Computed values

According to r2SCAN meta-GGA, an H atom (neighbours In at 1.89 Å (which has 4 O), In at 2.02 Å (5 O); nearest O at 2.63 and 2.65 Å; H at 2.17 Å) at two interstitial H from a split H2 (charge 0; as one H on metal and a hydroxyl; the metals nearest to either H are In at 1.9 Å, In at 2.0 Å, In at 2.5 Å, In at 2.6 Å and In at 2.7 Å) in amorphous In-Ga-Zn oxide (In:Ga:Zn = 10:1:1) (remark: such values missed their lab check, which had only other elements; a learned potential made the glass) has an electric quadrupole coupling constant C_Q of the ²H nucleus of 0.055 MHz and a quadrupolar asymmetry of 0.12.

According to HSE06 hybrid DFT, an O vacancy near the interface of Hf0.5Zr0.5O2/SiO2 on Si(001) (1.0 Å deep in a-SiO2 on the lower Si(001) face, interface 4, 2 Si neighbours) (remark: one site in one model; not converged with the cell's size; this method missed its lab check) has an effective correlation energy U (negative for negative-U behavior), charge state +1 of -1.68 eV.

At the LAK + Landauer transport level, Si at the Σ = 9 (114)[1-10] symmetric tilt grain boundary in fcc Ir (solute in place of Ir, solute density per area 0.8 nm⁻²) (remark: the same calculation in r2SCAN missed its lab check on pure metals' clean boundaries; a lower structure may exist; may not be converged) shows a solute-induced increase in specific grain boundary resistance of 0.032 fΩ m², a RA of 0.602 fΩ m², an electron reflection coefficient R (mean) of 54.8 % and a Landauer conductance per unit area of 0.9102 ×10¹⁵ S/m².

At the LAK on r²SCAN geometries level, an O atom (bonded to 1 In and 2 Ga; 2.70 Å from the defect) at an O vacancy holding one H (charge +1; as H on metal; the missing O was bonded to 3 Ga; nearest metals Ga at 1.9 Å, Ga at 1.9 Å, Ga at 2.6 Å, In at 3.2 Å and Ga at 3.3 Å) in amorphous InGaO_x (In/Ga = 1/2) (remark: such values missed their lab check; a learned potential made the glass) shows a C_Q(¹⁷O) of 4.34 MHz.

According to transition-state theory with Eckart tunneling on PW6B95-D3(BJ)//ωB97X-D3(BJ), the bimolecular gas-phase exchange BH2Br + SiH4 → BH3 + SiH3Br (remark: not checked against measurements) has a log10 k at 100 °C (high-pressure limit, k in cm³ molecule⁻¹ s⁻¹) of -18.7, a log10 k at 200 °C (high-pressure limit, k in cm³ molecule⁻¹ s⁻¹) of -17.4, a log10 k at 300 °C (high-pressure limit, k in cm³ molecule⁻¹ s⁻¹) of -16.6 and a log10 k at 400 °C (high-pressure limit, k in cm³ molecule⁻¹ s⁻¹) of -15.9.

At the HSE06 on r²SCAN geometries level, Cr substituting for Al at an a-type threading edge dislocation (TED) in hexagonal AlN (space group No. 186) (Burgers vector 1/3⟨11-20⟩, line along [0001], glide plane (1-100), core structure: 4 ring, one defect per 10.0 Å of line) (remark: not checked against measurements) shows a lowest-formation-energy charge state in the dislocation core, E_F at midgap of 0.00 e, an equilibrium charge state q in the bulk for E_F = E_VBM + E_g/2 of 0.00 e, a +1/0 charge-state transition energy at the dislocation core, referenced to the bulk valence band edge of 1.16 eV, a 0/-1 charge-state transition energy at the dislocation core, referenced to the bulk valence band edge of 3.01 eV, an ε(+2/+1) − E_VBM in the bulk of 0.12 eV and an ε(+1/0) − E_VBM in the bulk of 2.47 eV.

According to HSE06 on r²SCAN+rVV10 geometries, the antipolar Pbca phase of Hf0.5Zr0.5O2 with Ge and Ti substituted on 3.12% and 3.12% of the cation sites, respectively (zero pressure, one Hf15Zr15GeTiO64 SQS) (remark: not checked against measurements) has a HOMO offset relative to the polar orthorhombic Pca2_1 phase, with levels aligned at the anions of 0.01 eV and an anion-aligned conduction band edge, with the polar Pca21 phase's conduction band edge as zero of 0.03 eV.

According to HSE06 ΔSCF on r²SCAN+rVV10 geometries, a Cl atom (bonded to W; Cl-W 2.27 Å) of intact adsorbed WOCl4 on bare α-Al2O3 (0001) substrate (surface concentration Γ = 0.73 nm⁻²) (remark: its lab check passed, but had no case like this; partly dissociated, with a bond stretched by over 18%; at best metastable, as a reacted form is lower; a bond of the surface opens; less sure, as electrons probably drifted into a level that the hole pulls down) has a Cl 2p3/2 core ionization energy (relative to the vacuum level of the surface with no adsorbate, calibrated using one experimental peak) of 204.89 eV.

According to r2SCAN meta-GGA, an In atom (bonded to 5 O and 1 H; to 6 O without the defect; 1.97 Å from the defect) at an O vacancy holding one H (charge +1; as H on metal; the missing O was bonded to 3 In and 1 Zn; nearest metals Zn at 2.0 Å, In at 2.1 Å, In at 2.2 Å, In at 2.8 Å and In at 3.5 Å) in amorphous InZnO_x (In/Zn = 2/1) (remark: not checked against measurements; a learned potential made the glass; without the cell's charged background, about 0.2 eV higher per unit of positive charge; with the core hole its sign may differ) has an initial-state In 1s core-level binding energy shift relative to the In average in the defect-free film of -0.10 eV and an initial-state In 1s core-level shift (CLS) from the same atom's binding energy in the pristine structure of 0.60 eV.

According to transition-state theory on RPBE//r²SCAN+rVV10, the reaction O-H* + GaI3 → O-GaI2* + HI (first ligand exchange) on β-phase Ga2O3(010) surface after hydroxylation, with areal densities of 5.8 nm⁻² for terminal OH and 5.8 nm⁻² for bridging OH (1.37 nm² surface cell) (remark: r2SCAN+rVV10 missed its lab check on barriers; a lower path may exist) has a common logarithm of the barrier-crossing frequency per free site, in s⁻¹, from the gas at 1 Torr and 300 °C of -16.6 and a common logarithm of the barrier-crossing frequency per free site, in s⁻¹, from the gas at 1 Torr and 400 °C of -14.1.

According to HSE06 hybrid DFT, the Zn_{Sn}-v_{O} complex in cassiterite (SnO2) (charge +1, spin 1/2, about Cs symmetry, nucleus: Sn with 6 O at 2.02 to 2.15 Å, 2.15 Å from the atom with the most spin) (remark: the isotropic part lacks core polarization) has an isotropic ¹¹⁹Sn hyperfine coupling constant A_iso of 145 MHz and an anisotropic ¹¹⁹Sn hyperfine coupling constant b (A∥ = a + 2b) of 5.63 MHz.

At the r²SCAN+rVV10//rev-vdW-DF2 level, cyclo[C(CCH3)CHCHCHCH]* on Co/Si-terminated CoSi2(110) (remark: the same calculation in rev-vdW-DF2 missed its lab check; the surface itself rearranges) shows an energy of formation from CH4(g) and H2(g) of 7.10 eV.

According to optB86b-vdW on r²SCAN geometries, vacancy-mediated migration of Rh in orthorhombic NiSi (space group No. 62) (initial Rh substitution on the Si sublattice with an Si vacancy, most stable pair places Rh on a Ni site, setting b < a < c) (remark: not checked against measurements; an upper bound; activation energies built on it missed their lab check) has a diffusion barrier along [010] of 1.17 eV, an upper bound on the 3D migration barrier of 1.62 eV and a highest saddle-point energy for solute jumps, relative to the most stable solute–vacancy pair of 1.01 eV.

According to r2SCAN meta-GGA, manganese substituted on an Si site at the coincidence interface of tetragonal MoSi2(110) with O-terminated low (α) quartz SiO2(0001) (substitution at the most compressed Si site, coverage one solute per 1.59 nm², 9 and 7 surface cells matched, relative rotation 19°, SiO2 strained 4.4% and 4%) (remark: not checked against measurements; an idealized interface, with no sites tried inside the SiO2; the partner has distorted) has a ΔE_seg from a substitutional site in bulk MoSi2 (negative = attractive) of 0.29 eV.

At the r²SCAN ΔSCF on HSE06 geometries level, a Si atom (bonded to 3 Si at 2.34 to 2.48 Å; 2.0 Å from the defect's centre; 7.7 Å into the Si0.5Ge0.5 from the other interface) at a Ge vacancy (charge 0; 7.8 Å into the Si0.5Ge0.5 from the interface) in a stack of pseudomorphic Si0.5Ge0.5 on Si(001) (remark: atoms' shifts narrowly missed their lab check; one small model of the interface; the frozen core made Si's shifts 12% too large in test molecules) shows a Si 2p XPS peak shift towards higher binding energy from the mean peak position inside defect-free Si0.5Ge0.5 of -0.14 eV.

According to PBE0-D3(BJ) on r²SCAN+rVV10 geometries, the reaction Si-C + H2S → Si-SH + H-C of one molecule with one Si-C bond in SiOCN glass (H atomic fraction 11%, model stoichiometry Si40O40N18C10H14) (minimum over the sampled bonds of this type) (remark: barely checked against measurements; the glass is a bond-switching model; probably about 0.2 eV too low, to judge by coupled cluster on molecules; includes a lasting rearrangement of the glass) has a saddle-point energy (isolated molecule + pristine glass taken as zero) of 1.14 eV.

At the r²SCAN with half a core hole level, an O atom (neighbours In at 2.12 Å (which has 6 O), In at 2.14 Å (5 O), In at 2.15 Å (6 O)) in amorphous InGaZnO4 of low density (5.24 g/cm³) (defect-free, quenched sample 8, 1 eV broadening, energy scale calibrated to ZnO's measured peak) (remark: not checked against measurements; a learned potential made the glass) shows an O K-edge absorption cross section at the 1st of 2 peaks of 0.99 Mb and an O K-edge XAS peak cross-section (peak 2 of 2) of 1.24 Mb.

According to RPBE ΔSCF on r²SCAN+rVV10 geometries, a Si atom (in H8NSi3; bonded to 3 H and N, and to Cu of the surface) of reacted trisilylamine (split into H8NSi3 (on Cu) and H (on Cu)) on bare Cu(100) (coverage 0.99 per nm²) (remark: its lab check passed, but had no case like this; other products may be lower) has a Si 2p3/2 binding energy (referenced to the Fermi level, calibrated to one measured line) of 101.04 eV.

At the rev-vdW-DF2 level, the band of the symmetric Ge-H stretch of GeH2 bonded to two Ge (one mode per cell) at the reacting site after the step Ge2H6(g) → Ge2H5* + H* (at the two atoms of one dimer (bare Ge and bare Ge)) on otherwise H-covered Si(001)-2×1 (2.4 nm² cell) (remark: the product may have lower forms) shows a mean internuclear distance r of the bonds taking part in the stretch of 1.546 Å.

At the r²SCAN+rVV10 level, a freestanding (011)-oriented Hf0.5Zr0.5O2 thin film 8 cation layers thick, cut from the ferroelectric orthorhombic Pca2_1 phase (polarization along c, Hf and Zr on alternating planes, (1×2) surface cell of 75 Å² with 1 extra F⁻ on the positive side and 1 F on O sites on the negative side) (remark: not checked against measurements; the bare film is only metastable) shows an ionization energy shift with respect to the bare film (referenced to the bulk band edge, average of both faces) of 1.14 eV.

At the optB88-vdW//rev-vdW-DF2 level, the reaction SiBr* → Br* + Si* on Si-terminated ZrSi2(021) (axes c < a < b) (remark: the same calculation in rev-vdW-DF2 missed its lab check) shows an energy barrier for the surface reaction from the adsorbed initial state of 0.44 eV.

According to PBEsol on r²SCAN geometries, Co_{Ru} in cubic RuSi (space group No. 221) (remark: not checked against measurements; a structure wasn't relaxed in its final electronic state) has a heat of solution of cobalt (references: bulk Co and bulk Ru) of 0.81 eV.

At the r²SCAN ΔSCF on r²SCAN+rVV10 geometries level, a C atom (in C5H7O; bonded to 2 C, and to 3 Ti of the surface) of reacted acetylacetone (enol) (split into C5H7O (on Ti), O (on Ti) and H (on Ti)) on bare Ti(0001) (coverage 0.84 per nm²) (remark: its lab check passed, but had no case like this; other products may be lower) shows a C 1s binding energy (referenced to the Fermi level, calibrated to one measured line) of 283.57 eV.

At the rev-vdW-DF2 level, HCOOH adsorbed on Ru(0001) precovered with 9.8 O per nm² (1.02 nm² cell) (remark: this method missed its lab check on clean surfaces) shows an adsorption energy ΔE_ads (exothermic negative) of -0.92 eV and a change in adsorption energy relative to the clean surface (positive = weaker binding) of -0.08 eV.